Simulation summary

Crystal & Case & Functional & Remark & Result \\
\hline
Cu on the Si site at the (114)[1$\bar{1}$0] symmetric tilt grain boundary in C11b WSi$_{2}$ & solute on the Si site 0.2 Å away from the interface plane, boundary area of 0.82 nm² per solute atom & r2SCAN & not checked against measurements & segregation energy E$_{seg}$ (zero: solute substituting in bulk WSi$_{2}$, negative: bound) -1.28 eV \\
W-site Si at the commensurate tetragonal WSi$_{2}$(110)/TiN(111) heterointerface, N-terminated on the TiN side & interface area per antisite atom 0.71 nm², commensurate at 4:9 surface cells, 0.2° twist, TiN strains 1.2% / 0.4% & r2SCAN & not checked against measurements; an idealized interface, with no sites tried inside the TiN; the antisite atom relaxes over 1 Å off that site & solute binding energy at the most stable site relative to a substitutional site in bulk WSi$_{2}$, negative if bound -5.47 eV \\
chlorine on Si sites in the tetragonal WSi$_{2}$(110) / Ta-terminated WC-type TaN(0001) coincidence interface & one impurity atom per 0.71 nm², near-coincidence match of 4:9 surface cells, in-plane rotation 0.2°, misfit accommodated by straining TaN 3.1% and 2.3% & r2SCAN & not checked against measurements; an idealized interface, with no sites tried inside the TaN & solute binding energy at the most stable site relative to a substitutional site in bulk WSi$_{2}$, negative if bound -1.67 eV \\
As substituting for Si at the coincidence interface of tetragonal WSi2(110) with Si-terminated 3C-SiC(111) & on the most loosely packed Si site, 0.71 nm²/solute, 4:9 matched surface cells, rotated 0.2°, SiC strained by -1.7%/-2.5% & r2SCAN & not checked against measurements; an idealized interface, with no sites tried inside the SiC & segregation energy E$_{seg}$ (zero: solute substituting in bulk WSi$_{2}$, negative: bound) -1.40 eV \\